Formula  Symmetry  System  Functional  Remark  Result  observed
LaYGa2O6  R3  -  r2SCAN  -  electronic part of the relative permittivity (ε_el) 4.41; min. optical phonon freq. (Γ point) 118 cm^-1; highest phonon frequency at Γ with the non-analytical term correction 712 cm^-1; average polar-mode frequency ⟨ω⟩ 187 cm^-1  -
inverse spinel NiMn2O4  P4122  -  r2SCAN+U  -  heat of formation -1.81 eV per atom  -
Tc4Os4CN  R-3m  -  r2SCAN  -  magnetic moment per atom 0.00 μB/atom  -
Tl4BaTe7  P4/mbm  -  r2SCAN+rVV10  -  magnetic moment per atom 0.00 μB/atom  -
Cu3TiTa3O11  Cc  -  r2SCAN+U  -  bulk modulus 211 GPa  -
Ni(NO3)2  Pa-3  temperature: 300  HSE06  -  HSE06-BTE ratio of four-phonon to total scattering for heat-conducting modes at T = 300 K 39.3 %; thermal-conductivity-weighted median phonon mean free path at 300 K from HSE06 BTE calculations 10.0 nm  -
Co2AlRh3S8  R-3m  (20-25) surface plane  r2SCAN+rVV10  -  surface formation energy 1.42 J/m2  -
Tl2In10Sn3Te19  C2  temperature: 300  r2SCAN+rVV10  -  lattice thermal conductivity along [001] at 300 K obtained by solving the BTE with r2SCAN force constants 0.24 W/m-K  -
Heusler Ru2TaAl  Fm-3m  -  r2SCAN, with independent particles  -  imaginary part of the film's refractive index at 248 nm 3.08; n_film(248 nm) 2.06  -
SrThOs2Ir2Si4  P-4m2  -  r2SCAN  -  heat of formation -0.88 eV per atom  -
LiSb2  Fm-3m  (3 1 0) surface plane  r2SCAN+rVV10  -  surface formation energy 0.34 J/m2  -
Li5Si2B12  Amm2  -  r2SCAN  -  atomic volume 10.7 A^3/atom  -
NiSb2  Pnnm  -  r2SCAN, from the optical spectrum  -  plasma frequency ω_p of the free electrons 4.88 eV  -
Al2O3  Pbcn  -  r2SCAN  -  theoretical band gap 6.56 eV  Al2O3 (α, R-3c): band gap 8.7 eV (single crystal)
LuS  P-6m2  -  r2SCAN, from the Fermi surface  -  direction-averaged plasma frequency 3.02 eV  -
Cu8ZnCoTa6O24  P1  -  r2SCAN+U  -  magnetic moment per atom 0.00 μB/atom  -
P4Se3  P21/m  -  r2SCAN's bands fitted to HSE06's (with spin-orbit coupling)  -  HSE06+SOC band gap of the bands used (negative for band overlap) 2.56 eV  -
Cu2BeTiSe4  P-42m  temperature: 300  Boltzmann equation in PET-MAD, on a structure that the potential relaxed and DFT didn't  -  fractional contribution of the wave-like channel to κ_ph at T = 300 K from the BTE using a machine-learning potential (MLP) 1.01 %; 4ph share of the total scattering rate of heat-carrying phonons at 300 K (phonon BTE with an ML potential) 12.0 %; MLIP-BTE mean free path Λ_50 at 50% thermal conductivity accumulation at 300 K 87.0 nm; 300 K lattice thermal conductivity (LTC) along a from the Peierls–Boltzmann equation using a machine-learned potential 5.25 W/m-K; MLIP-based phonon thermal conductivity in the b direction at 300 K from Boltzmann transport theory 5.25 W/m-K; lattice thermal conductivity along [001] at 300 K obtained by solving the BTE with MLIP force constants 6.81 W/m-K  -
Ba2SnSbO6  Fm-3m  -  r2SCAN  -  magnetic moment per atom 0.00 μB/atom  -
Os2VSi  Fm-3m  -  time-dependent r2SCAN  -  energy of the dominant peak in the electron energy-loss spectrum from time-dependent DFT 27.2 eV  -
PtTe  R-3m  -  r2SCAN  -  width of the spectral range with hyperbolic behavior 0.00 eV; chroma 7; CIE 1976 lightness (L*) 83; a* -2; b* component in CIE L*a*b* color space 6; lowest principal plasma energy 5.03 eV  -
NbBO4  I41/amd  neutral missing O atom  r2SCAN with the RPA's correction  -  RPA-corrected vacancy formation energy of the most electronegative element 5.32 eV  -
YMg3Hf12C4N12  Fmm2  -  r2SCAN, from the optical spectrum  -  plasma frequency ω_p of the free electrons 4.46 eV  -
CuBS2  Pca21  wavelength: 355, thickness: 2000, diameter: 80, bias: 5, gap: HSE06, bands: semilocal  HSE06, without spin-orbit coupling  -  theoretical bandgap of the photodiode absorber 3.10 eV  -
Mg4SiN4  Cmcm  -  r2SCAN, without spin-orbit coupling, at 300 K  -  electron density-of-states effective mass 0.29 m_0; DOS effective mass m_d* for holes 3.08 m_0  -
Ag2CuTaTe4  P-42m  -  HSE06  -  theoretical E_g^dir 2.28 eV; calculated density 6.32 g cm⁻³; energy above the lowest-energy combination of other phases -2 meV/atom  -
PF3  R3m  -  HSE06  -  theoretical E_g^dir 7.65 eV  -
Y3RhO  Cmcm  -  r2SCAN  the magnetic order is undecided  magnetic moment per atom 0.06 μB/atom  -
Tb7HfS12  Pnnm  -  r2SCAN+rVV10  4f levels left out  theoretical band gap 0.00 eV  -
NaSr2SbS4  Cm  -  r2SCAN+rVV10  -  atomic volume 26.3 A^3/atom  -
CsGd2CuS4  Cmcm  -  HSE06  -  theoretical E_g^dir 1.97 eV  -
VN  P63/mmc  -  r2SCAN  -  magnetic moment per atom 0.00 μB/atom  -